Compound  Symmetry  Method  Bulk modulus B0 [GPa]
Mg5S4Te  I-4m2  PET-MAD-S 1.6 (machine-learned potential)  53